[rev-vdW-DF2] surface dissociation AlH(N(CH₃)₃)* → AlH* + N(CH₃)₃* on Al₃Sc(111) with Al/Sc termination (remark: this method puts whole depositions too far uphill): reaction energy at infinite separation of the adsorbed species = 0.01 eV
[r²SCAN-D4//rev-vdW-DF2] solid Al(C2H6Te)Cl3 (C2H6Te has SMILES C[Te]C), molecular crystal, space group Pbcm, 4 formula units per primitive cell (remark: the same calculation in rev-vdW-DF2 missed its lab check on differences between like compounds; melting and decomposition are ignored; this method overstates metal-organics' vapor pressures, on average over tenfold): decimal logarithm of the saturated vapour pressure in Pa at 25 °C = 0.4, decimal logarithm of the saturated vapour pressure in Pa at 50 °C = 1.6, decimal logarithm of the saturated vapour pressure in Pa at 100 °C = 3.5, decimal logarithm of the saturated vapour pressure in Pa at 150 °C = 5.0, temperature giving 1 Torr saturation vapor pressure over the solid = 336 K
[PBE0-D3(BJ)/SMD//B3LYP-D4 with 12 explicit outer waters] aqueous equilibrium [Sn(H2O)6]⁴⁺ ⇌ [Sn(OH)(H2O)5]³⁺ + H⁺ (remark: the same calculation in ωB97M-V/SMD missed its lab check; the method's mean absolute error on like measurements is 2.2 log units): dissociation constant (pKa, 25 °C) = -6.8
[B2GP-PLYP-D3(BJ)//ωB97X-D3(BJ)] gaseous W(OMe), name: methoxotungsten (remark: a ground state's spin is unsure): sextet–quartet electronic energy gap, E(sextet) − E(quartet) = 0.13 eV